Simulation summary

Compound, Symmetry, System, Theory, Remark, Co–As distance to the 4 nearest As neighbors [Å], k_stretch(Co–As) for the 4 nearest As atoms [eV/Å²]
cubic BAs, F-43m, "Co on B's site, charge -1, 3 unpaired electrons", PBEsol, "its small supercell probably lowers the symmetry; from a small supercell, whose images affect the defect strongly", 2.20, 12.1
zincblende AlAs, -, "Co_Al defect, q = -1, spin state 2S = 3", r2SCAN, -, 2.41, 5.1